DFT results

* (110)-oriented germanium in which every top surface atom carries one H atom, etch step (*Ge)(*GeH)2Ge• + PF5(g) → (*Ge)(*GeH)2GeF + PF4(g) (the dangling bond taking F from PF5), 1.36 nm² cell: HSE06-D3(BJ)//r²SCAN+rVV10 with a ωB97M-V cluster correction (remark: r2SCAN+rVV10 missed its lab check on barriers; semilocal DFT tends to lower or remove radicals' barriers) transition-state energy minus the sum of the isolated reactant energies 0.72 eV, ΔE‡_rev (adsorbed products → TS) 0.32 eV
* pristine TiN (100) facet, intact adsorbed TiBr4, coverage 0.86 per nm²: r²SCAN on r²SCAN+rVV10 geometries work function with the adsorbate present 4.04 eV